Computed values

ZnHgSSe (Pmm2) (+3% biaxial strain in the (001) plane) was studied in HSE06, where its calculated band gap equals 1.11 eV.

AuBiH₄ (#65) (at 6 GPa) was studied in LDA (VWN), where its calculated band gap equals 0.00 eV.

zinc-blende ZnSe (#216) was studied in HSE06@PBE, where its calculated band gap equals 2.29 eV. Experimentally, ZnSe (F-43m) has a band gap of 2.8 eV (0 K).

GeHfO₆Zn₂ (#146) was studied in HSE06, where its calculated band gap equals 4.98 eV.

Within PBEsol, Sr2Fe2OS2F2 (I4/mmm) (no spin) is found to have a calculated band gap of 0.00 eV.

Within HSE06@PBE, K4ZnP2 (R-3m) (+4.5% shear strain between [0001] and [1-100]) is found to have a calculated band gap of 1.62 eV.

CuAsPCl (P3m1) was studied in r2SCAN+D3(BJ), where its calculated band gap equals 0.54 eV.

rutile zinc fluoride (-3% uniaxial strain along [001]) was studied in r2SCAN, where its calculated band gap equals 4.50 eV. In experiments on unstrained ZnF2 (P42/mnm), the band gap is 7.0 eV.

Within PBE, HfO₆Ti₂ (#21) is found to have a calculated band gap of 3.75 eV.

Within HSE06@PBE, Hf2ZrSnO8 (I-42m) is found to have a calculated band gap of 5.56 eV.

Within GW (G0W0@PBE), BInN₂ (#115) (+0.5% uniaxial strain along [110]) is found to have a calculated band gap of 1.42 eV.

OS₃Zn₄ (#156) (+2% biaxial strain in the (0001) plane) was studied in HSE06, where its calculated band gap equals 2.23 eV.

O₆Pb₂SnTi (#160) was studied in PBE, where its calculated band gap equals 2.53 eV.

Within revPBE, Au₄InY (#216) is found to have a calculated band gap of 0.00 eV.

TiMoSi4 (Amm2) (+1.6% uniaxial strain along [100]) was studied in PBEsol, where its calculated band gap equals 0.00 eV.

Within WC, AlAs₂CuP₂ (#5) is found to have a calculated band gap of 0.84 eV.

AsGaInP (#8) (-2% biaxial strain in the (010) plane) was studied in HSE06@PBE, where its calculated band gap equals 0.89 eV.

Within LDA, sulfur (#152) is found to have a calculated band gap of 1.69 eV. Experiment gives S (Fddd) a band gap of 2.5 eV.

Within r2SCAN, GdNiRuSi₂ (#119) (+2.25% uniaxial strain along [001], other dimensions held) is found to have a calculated band gap of 0.00 eV.

BiF₆InTl₂ (#225) was studied in PBE, where its calculated band gap equals 0.35 eV.

InAgZr2O6 (I-42m) was studied in PBEsol, where its calculated band gap equals 1.01 eV.

CdPbSeTe (#160) (-0.8% uniaxial strain along [0001]) was studied in PBEsol0, where its calculated band gap equals 1.09 eV.

Within HSE06+D3(BJ), beta-NaFeO2-type magnesium silicon nitride is found to have a calculated band gap of 5.72 eV. In experiments on MgSiN2 (Pna21), the band gap is 5.6 eV (X-ray emission and absorption).

Within HSE06@PBE, paraelectric SnPSe3 (P21/c) (on the lattice of SnPS3) is found to have a calculated band gap of 1.75 eV. In the lab, unstrained SnPSe3 (P21/c) shows a band gap of 1.73 eV (single crystal).